Task: estimate the r2SCAN and HSE06 result for AgAuF5 (space group P-1).
Answer: static relative permittivity 5.5

Q: What does DFT (r2SCAN) give for Y2Au2In (space group #127)?
A: The plasma energy ħω_p is 4.0 eV, the root-mean-square Fermi velocity is 0.45 ×10⁶ m/s, the ω_log is 8.3 meV, the ħω̄_2 is 12 meV, the λ⟨(ħω)²⟩ is 77 meV² and the median phonon energy weighted by α²F(ω)/ω is 9.2 meV.

Q: What does DFT (r2SCAN) give for La2ZrS5 (space group #62)?
A: The α_e is 1.37, the electron polaron binding energy E_p is 48 meV, the m*_pol (electron) is 1.0 mₑ, the hole polaron coupling constant (Froehlich alpha) is 1.14, the hole-polaron binding energy E_b is 40 meV and the m_pol (holes) is 0.66 mₑ.

Task: estimate the r2SCAN+rVV10 and r2SCAN result for Ag2CdSiSe4 (space group #121).
Answer: stiffness coefficient c11 69.9 GPa, stiffness coefficient c12 53.0 GPa, stiffness coefficient c13 51.6 GPa, stiffness coefficient c33 72.1 GPa, stiffness coefficient c44 13.5 GPa and stiffness coefficient c66 20.9 GPa

Task: estimate the r2SCAN with spin–orbit coupling result for free carriers (electrons) in MgSc2HfS6 (space group #146).
Answer: thermopower S with 1e+18 carriers/cm³ at 600 K -776 uV/K, thermopower S with 1e+19 carriers/cm³ at 600 K -578 uV/K, thermopower S with 1e+20 carriers/cm³ at 600 K -381 uV/K and thermopower S with 1e+21 carriers/cm³ at 600 K -192 uV/K

Q: What does r2SCAN+U give for Ca2Mo3O8 (space group #2) (600 K)?
A: The median phonon mean free path for heat conduction is 14 nm, the median speed of heat-carrying phonons is 3.0 km/s and the median relaxation time of heat-carrying phonons is 4.2 ps.

Task: estimate the DFT (r2SCAN) result for Cs2LiPO4 (space group Cmc21).
Answer: largest longitudinal component of the piezoelectric stress tensor in any direction 0.04 C/m2, maximum d_33 over all directions 2.5 pC/N, maximum shear piezoelectric charge constant 7.4 pC/N, absolute value of the hydrostatic piezoelectric charge coefficient 1.5 pC/N, maximum g_33 over all directions 35.9 mV m/N and maximum thickness-mode electromechanical coupling coefficient k_t² 0.0 %

Q: What does DFT (r2SCAN) give for CuZnF4 (space group #15) (300 K)?
A: The lattice thermal conductivity κ_L in the a direction is 3.5 W/m-K, the κ_ph ∥ b is 1.7 W/m-K and the lattice thermal conductivity along the c axis is 3.2 W/m-K.

Task: estimate the DFT (r2SCAN) result for Zr5Ir3 (space group #193).
Answer: percent expansion of the a axis for 1% volume expansion 0.26 and percent change in lattice parameter c per 1% change in volume 0.48

Task: estimate the r2SCAN and r2SCAN+rVV10 result for CsDySiS4 (space group P212121).
Answer: maximum polar-mode LO frequency ω_LO 588 1/cm

Task: estimate the r2SCAN+U result for FeNbO4 (space group C2/m) (at 300 K).
Answer: lattice thermal conductivity κ_L 8.8 W/m-K, lattice contribution to thermal conductivity in the isotopically pure limit 8.8 W/m-K, lattice thermal conductivity of a polycrystal with 100 nm grains 5.5 W/m-K, thermal diffusivity α (lattice only) 3.6 mm²/s, C_V 2.45 MJ/(m³ K) and heat-capacity-weighted anharmonic linewidth-to-frequency ratio in percent 2.3

Task: estimate the r2SCAN with spin–orbit coupling result for holes in Cu2ZrTeSeS (space group C2/m) (remark: The undoped crystal's own electrons and holes change the coefficient by 10 μV/K or more up to 10¹⁹ per cm³ at 600 K and up to 10¹⁹ at 900 K, and the second set's often at heavier doping and lower temperature too. Those values hang on the gap, and on giving electrons and holes the same relaxation time. r2SCAN usually makes a gap too narrow. HSE06 gives these bands a gap of 0.70 eV).
Answer: thermopower S with 1e+18 carriers/cm³ at 300 K 422 uV/K, thermopower S with 1e+19 carriers/cm³ at 300 K 233 uV/K and thermopower S with 1e+20 carriers/cm³ at 300 K 69 uV/K

Task: estimate the DFT (r2SCAN) result for Ce2MnN3 (space group #71).
Answer: Ce root mean square displacement (1D RMSD) at 0 K 0.030 angstrom, Mn root mean square displacement (1D RMSD) at 0 K 0.037 angstrom and N root mean square displacement (1D RMSD) at 0 K 0.058 angstrom

Q: What does r2SCAN+rVV10 give for Ba2HOAt (space group #12)?
A: The H a-axis RMS displacement at 298 K is 0.179 angstrom, the root mean square displacement (RMSD) of H along the crystallographic b axis at 298 K is 0.165 angstrom, the root-mean-square displacement of hydrogen along the c axis at 298 K is 0.196 angstrom, the At a-axis RMS displacement at 298 K is 0.161 angstrom, the root mean square displacement (RMSD) of At along the crystallographic b axis at 298 K is 0.134 angstrom and the root-mean-square displacement of astatine along the c axis at 298 K is 0.155 angstrom.

Task: estimate the HSE06 with spin–orbit coupling result for valence-band holes in SrGeO3 (space group #221).
Answer: thermopower S with 1e+18 carriers/cm³ at 300 K 697 uV/K, thermopower S with 1e+19 carriers/cm³ at 300 K 499 uV/K, thermopower S with 1e+20 carriers/cm³ at 300 K 305 uV/K and thermopower S with 1e+21 carriers/cm³ at 300 K 134 uV/K

Task: estimate the DFT (r2SCAN) result for BaSn3O4 (space group #190) (600 K).
Answer: a-axis lattice thermal conductivity of a single 100 nm grain 0.75 W/m-K, intragranular κ_lat along the b axis (grain size 100 nm) 0.75 W/m-K and κ_L ∥ c (within one 100 nm grain) 2.8 W/m-K